1. CH2CHCH2 adsorbed on Al/Ir-terminated IrAl(110): rev-vdW-DF2 shortest bond from adsorbate C to surface Ir 2.18 Å, longest C-H bond length within the adsorbate 1.10 Å, longest C-C bond length within the adsorbate 1.49 Å
2. NiAl (Pm$\bar{3}$m, cubic), O bound to the Al vacancy, O coordination: 4 Al + 1 Ni, one Ni shifted from Ni site to Al site, includes vacancy creation, O source: H$_2$O (H$_2$ evolved), reference for removed Al: pure element: RPBE on rescaled r2SCAN geometries (remark: not checked against measurements) solution energy (without zero-point energy) 2.83 eV, solution energy (with zero-point energy from r2SCAN) 2.61 eV
3. aqueous cleavage of the Si-N bond of Si(OH)2-NH in the ring Si(OH)2NH(SiH2NH)3 (a cluster model of silicon nitride) by F⁻, explicit solvation by 3 further H2O, 1 mol dm⁻³ etchant, by an associative mechanism: r2SCAN-D4/SMD//B3LYP-D4 (remark: this method missed its lab check) Gibbs energy of the reactant complex relative to the separated reactants (25 °C) 10.6 kJ/mol, Gibbs energy of the first transition state relative to the separated reactants (Si-F forms, 25 °C) 29.9 kJ/mol, Gibbs energy of the first intermediate relative to the separated reactants (adduct, 25 °C) 22.5 kJ/mol, Gibbs energy of the second transition state relative to the separated reactants (H transfer, 25 °C) 60.8 kJ/mol, Gibbs energy of the second intermediate relative to the separated reactants (adduct, 25 °C) 60.3 kJ/mol, Gibbs energy of the third intermediate relative to the separated reactants (adduct, 25 °C) 59.6 kJ/mol
4. a shorted capacitor of polar (Pca21) Hf0.5Zr0.5O2 (001) between Ti-ended TiN(111) electrodes, 8 cation planes thick, ordered alloy, rock-salt TiN strained to fit the film, abrupt single-domain model, polarization counted from cubic fluorite, polarized from bottom to top, with one O vacancy between cation planes 3 and 4 from the bottom, on a site that is fourfold in the bulk, one per 79 Å², neutral cell, planes counted from the interface that the polarization points away from: r2SCAN+rVV10 (remark: not checked against measurements; the film became distorted at an interface) out-of-plane polar cation-anion offset in cation plane 2 0.25 Å, out-of-plane polar cation-anion offset in cation plane 3 0.26 Å, out-of-plane polar cation-anion offset in cation plane 4 0.26 Å, out-of-plane polar cation-anion offset in cation plane 5 0.26 Å, out-of-plane polar cation-anion offset in cation plane 6 0.26 Å, out-of-plane polar cation-anion offset in cation plane 7 0.18 Å
5. elementary step *Al(CH$_3$CH(CH$_2$)CH$_3$)2Cl → *Al(CH$_3$CH(CH$_2$)CH$_3$)2 + *Cl over the Al-terminated Al$_3$Ta (110) facet: optB88-vdW//rev-vdW-DF2 (remark: the same calculation in rev-vdW-DF2 missed its lab check) energy of the transition state relative to the gas-phase reactant -1.41 eV
6. purple plague (AuAl$_2$): LAK (remark: not checked against measurements) product ρλ of resistivity and mean free path (constant mean free path) 10.2 ×10⁻¹⁶ Ω m²
7. +2 charge state of a peroxide created by self-trapping of holes in a-In-Ga-O (In-to-Ga ratio of 2 to 1), located within a few Å of an O atom contributing to the VBM, whose bonds were originally 1.94 Å to Ga and 2.14 and 2.14 Å to In, ε$_F$ at the CBM, relative to the defect-free host: DD-PBE0 (remark: a learned potential made the glass; not checked against measurements, and a related check on crystals missed; one site in one model) formation energy (charge +2) 3.15 eV
8. interstitial O$_2$ molecule in a-InGaO with In:Ga = 1:1, at a site beside a void where it rests at charge 0 as a triplet O2 molecule, with O bonded to In at 2.43 Å, and O bonded to In at 2.42 Å: HSE06 (relaxed in HSE06) (remark: a learned potential made the glass; not checked against measurements, and a related check on crystals missed; one site in one model) transition level below conduction band (0/-2) 0.56 eV, transition level below conduction band (0/-1) 0.93 eV, transition level below conduction band (-1/-2) 0.19 eV
9. hydroxylated m-ZrO$_2$($\bar{1}$11), bridging OH coverage 4.5 nm⁻², 3-hexyne adsorbed, 1.33 nm² periodic slab model: transition-state theory on HSE06-D3(BJ)//r2SCAN+rVV10 (remark: not checked against measurements) Arrhenius activation energy of molecular desorption (250 °C) 0.85 eV, log10 of the rate constant of molecular desorption in s⁻¹ (150 °C) 6.9, log10 of the rate constant of molecular desorption in s⁻¹ (250 °C) 8.9, log10 of the rate constant of molecular desorption in s⁻¹ (350 °C) 10.2, log10 of the rate constant of molecular desorption in s⁻¹ (450 °C) 11.1
10. clean (110) surface of molybdenum, reaction [C6H5N]H* + MoCp2H2 → [C6H5N]MoH(C5H5)2* + H2 (MoCp2H2 = bis(cyclopentadienyl)dihydridomolybdenum) at a full inhibitor layer of aniline (bound by aniline → C6H6N* + ½ H2; 2.6 per nm²), 1.54 nm² periodic slab model: optB88-vdW//r2SCAN+rVV10 (remark: not checked against measurements; from a constrained structure, not a true saddle) transition-state energy (relative to the separated reactants) 2.48 eV, activation barrier (from the adsorbed state) 3.33 eV
11. alpha-GaN, native N interstitial next to an Al-on-Ga substitution, charge +1, spin 1, about Cs symmetry, nucleus: Ga with 4 N at 1.90 to 1.96 Å, 1.96 Å from the atom with the most spin, mean of 2 alike: r2SCAN on HSE06 geometries quadrupole coupling eQVzz/h of ⁶⁹Ga 45.6 MHz, net spin on the atom (in its Voronoi cell) 0.030 electrons
12. α-cristobalite SiO$_2$(101) slab terminated by 4.9 single Si–OH groups per nm² of surface, etch step (*O)2Si(OH)2 + H2O(g) → (*O)Si(OH)3 + *OH (H2O breaking the Si-O back bond; once the site has reacted with 1 H2O), lateral cell size: 1.63 nm²: RPBE//r2SCAN+rVV10 (remark: r2SCAN+rVV10 missed its lab check on barriers; a higher saddle may lie on the way) activation barrier (from the adsorbed state) 1.55 eV, transition-state energy (relative to the separated reactants) 1.14 eV, reverse barrier 0.89 eV